Simulation summary

r²SCAN with HSE06 band edges gives Cu at an interstitial site (Cu_i) in rhombohedral BaO3Ti (remark: further charges may be stable) a no. of unpaired e⁻ (charge +3) of 0.00, a no. of unpaired e⁻ (charge +2) of 1 and a no. of unpaired e⁻ (charge +1) of 0.00.
DFT (r2SCAN) predicts that the AgHgPS4 (10-1) surface (Pc) (outermost layer half a layer of S, subsurface 2 S, from the bulk band edges) has an electron affinity (EA) of 4.1 eV.
r²SCAN+rVV10 gives a randomly mixed alloy of SnS1−xSex (x = 0.9) (Pnma) a heat of mixing of 1.4 meV atom⁻¹, a ΔH_mix/[x(1 − x)] of 0.032 eV per shared site, a ρ_calc of 5.94 g cm⁻³ and a volume in excess of the Vegard's law prediction of 0.3 %.
r²SCAN+rVV10 with HSE06 band edges gives a vacant Sb site (Vac_Sb) in S2Sb (C2/m) (4i, frac. coords. 0.12 0 0.41, growth conditions minimizing the defect's E_form) a formation energy E_f of the defect with charge +1 for a Fermi level at the top of the valence band of 0.81 eV and a formation energy E_f of the defect with charge -1 for a Fermi level at the top of the valence band of 2.02 eV.
r²SCAN with HSE06 band edges gives Zr substituting for Sc (Zr_Sc) in S2Sc2Se (Immm) a ZPL (h⁺ capture at q = 0) of 1.88 eV, a relaxation energy for hole capture in charge state 0 of 0.23 eV, a mean phonon energy ħω for hole capture at q = 0 of 35 meV, a lower limit of the Huang-Rhys parameter for hole capture at q = 0 of 6.4, a crossing-point barrier for nonradiative multiphonon hole capture by the center in charge state 0 of 3.01 eV and a PL peak position for radiative hole capture by the 0 charge state of 1.65 eV.
DFT (r2SCAN) gives the (101) surface of CaPt2Al2 (I4/mmm) (ending in half a plane of Ca over Al) a workfunction of 3.2 eV.
DFT (r2SCAN) gives the (100) surface of MgRu2Ga2 (P4/mbm) (ending in Ga over Ru) a workfunction of 4.5 eV.
hybrid DFT (HSE06) predicts that a substitutional In impurity next to a substitutional S impurity (In_Ge–S_Ge) in diamond-cubic Ge has a total magnetisation (charge state +1) of 0 μB and a total magnetisation (charge state 0) of 1 μB.
DFT (r2SCAN) gives the AgBO2 (130) surface (Cc) (outermost layer O (out of AgO), subsurface AgB and, on the other side, outermost layer Ag (out of AgO), subsurface O) a γ_avg of 0.55 J/m² and a mean tensile surface stress averaged over in-plane directions of 0.2 N/m.
DD-RSH-CAM predicts that N substituting for O (N_O) in fresnoite (Ba2O8Si2Ti) (2b (0.5, 0, 0.37)) has a (+1/0) charge transition level above the VBM of 2.19 eV, a (+1/0) charge transition level below the CBM of 6.21 eV, a (0/−1) charge transition level above the VBM of 3.65 eV and a (0/−1) charge transition level below the CBM of 4.75 eV.
r²SCAN+rVV10 with HSE06 band edges predicts that a S antisite on the Mo site (S_Mo) in MoSSe (P-3m1) (under the most favorable growth conditions for the defect) (remark: further charges may be stable) has a formation energy E_f of the defect with charge +2 for a Fermi level at the top of the valence band of 4.24 eV, a formation energy E_f of the defect with charge +1 for a Fermi level at the top of the valence band of 3.94 eV, a formation energy E_f of the defect with charge 0 for a Fermi level at the top of the valence band of 3.70 eV, a formation energy E_f of the defect with charge -1 for a Fermi level at the top of the valence band of 4.38 eV and a formation energy E_f of the defect with charge -2 for a Fermi level at the top of the valence band of 5.58 eV.
hybrid DFT (HSE06) predicts that Ga substituting for Mg next to Ga substituting for Mg (Ga_Mg–Ga_Mg) in periclase (MgO) (remark: shallow levels aren't counted) has a highest stable charge state of 2 e and a q_min (most negative stable charge) of -2 e.